Calculated properties

We ran ωB97M-V/SMD//B3LYP-D4 with no outer waters on the aqueous [Ce(HO₂)₃(H₂O)₄]⁺ ion (roughly bicapped square antiprismatic, singlet, ligand bound by 3 O and 3 OH, protonated at coordinated O ×3; ligand, in any protonation state: peroxide) and found that its intrinsic atomic orbital charge on Ce is 1.23 e, its mean intrinsic atomic orbital charge per HO2 ligand is -0.31 e, its mean intrinsic atomic orbital charge per water ligand is 0.18 e and its intrinsic atomic orbital charge on the most positive H is 0.431 e. When the aqueous species Ce(H₃SiO₄)(H₂O)₇³⁺ (square antiprismatic, singlet, ligand bound by 1 O, protonated at O ×3; ligand, in any protonation state: silicate) is calculated with ωB97M-V/SMD//B3LYP-D4 with no outer waters, the intrinsic atomic orbital charge on Ce is 1.53 e, the intrinsic atomic orbital charge on the H3SiO4 ligand is -0.13 e, the mean intrinsic atomic orbital charge per water ligand is 0.23 e and the intrinsic atomic orbital charge on the most positive H is 0.442 e. When aqueous [Ce(C4H4O6)(H2O)6]²⁺ (square antiprismatic, singlet, ligand bound by 1 alcohol O and 1 carboxyl O, protonated at alcohol O and carboxyl O; ligand, in any protonation state: L-tartrate) is calculated with ωB97M-V/SMD//B3LYP-D4 with no outer waters, the intrinsic atomic orbital charge on Ce is 1.47 e, the intrinsic atomic orbital charge on the L-tartrate ligand is -0.73 e, the mean intrinsic atomic orbital charge per water ligand is 0.21 e and the intrinsic atomic orbital charge on the most positive H is 0.438 e. When aqueous [CeCl2(H2O)6]²⁺ (square antiprismatic, singlet) is calculated with ωB97M-V/SMD//B3LYP-D4 with no outer waters, the intrinsic atomic orbital charge on Ce is 1.23 e, the mean intrinsic atomic orbital charge per Cl ligand is -0.34 e, the mean intrinsic atomic orbital charge per water ligand is 0.24 e and the intrinsic atomic orbital charge on the most positive H is 0.442 e. We ran ωB97M-V/SMD//B3LYP-D4 with no outer waters on [Ce(SO₄)₂(OH)(H₂O)₅]²⁻(aq) (dodecahedral, doublet, ligand bound by 2 sulfuryl O; ligand, in any protonation state: sulfate) and found that its intrinsic atomic orbital charge on Ce is 1.35 e, its mean intrinsic atomic orbital charge per SO4 ligand is -1.58 e, its intrinsic atomic orbital charge on the hydroxide ligand is -0.55 e, its mean intrinsic atomic orbital charge per water ligand is 0.07 e, its intrinsic atomic orbital charge on the most positive H is 0.415 e and its spin population on Ce is 1.01.